First-principles data

We ran PBEsol ΔSCF on r²SCAN+rVV10 geometries on a surface Ta atom (bonded to 10 Ta, and to 2 O of the adsorbate; level with the adsorbate-free surface's top heavy atom) beside intact adsorbed hexafluoroacetylacetone (enol) on clean Ta(110) (surface coverage 0.81 nm⁻²) (remark: its lab check passed, but had no case like this) and found that its E_B(Ta 4f7/2) (E_F = 0, calibrated to one experimental line) is 22.29 eV and its tantalum 4f7/2 core-electron binding energy shift (ΔCEBE) from the same level in the substrate is 0.72 eV.

When a surface Ta atom (bonded to 3 N, and to Cl of the adsorbate; level with the adsorbate-free surface's top heavy atom; one of 2 alike) beside reacted SiMe3Cl (split into C2H6Si (on Ta), CH3 (on Ta) and Cl (on Ta)) on bare θ-TaN(0001), ending in Ta (surface coverage 1.12 nm⁻²) is calculated with r²SCAN ΔSCF on r²SCAN+rVV10 geometries (remark: its lab check passed, but had no case like this; the surface is metastable, as it has a lower form; its calibration, in a metal, may not carry over; other products may be lower), the E_B(Ta 4f7/2) (E_F = 0, calibrated to one experimental line) is 22.72 eV.